DFT results

r2SCAN+rVV10 run on Ba₅P₈ (space group #12) finished: energy above hull = 89 meV/atom, cohesive energy = 4.06 eV/atom, density = 4.04 g/cm³